First-principles data

* freestanding (-101)-oriented monoclinic HfO2 (P21/c) thin film with a thickness of 8 cation layers, without adsorbed species: LDA on r²SCAN+rVV10 geometries (remark: not checked against measurements) surface energy (mean of both faces) 1.7 J/m2, energy relative to the bulk monoclinic (P21/c) phase 463.7 meV per cation, magnitude of the difference between its faces' vacuum levels 0.01 eV
* slab model of the orthorhombic Pca21 Hf0.5Zr0.5O2 (010) surface (free-standing, 4 cation layers), polar axis [001], Hf planes alternating with Zr planes, O → 2 F substitution at a coverage of 2 per 27 Å² on each surface: PBEsol on r²SCAN+rVV10 geometries (remark: not checked against measurements; it may have no barrier to the lower form; only metastable) surface energy (mean of both faces, relative to the crystal and free HF and H2O at 0 K) -0.8 J/m2, energy relative to the bulk monoclinic (P21/c) phase and free HF and H2O at 0 K -294.6 meV per cation, energy change from the bare film (per O replaced by 2 F, taking up HF and giving off H2O, negative if favorable) -2.182 eV, magnitude of the difference between its faces' vacuum levels 1.94 eV